Q: What does SevenNet-l3i5 (machine-learned potential) give for MgZnO2 (P3m1)?
A: The volume is 12 Å³ per atom.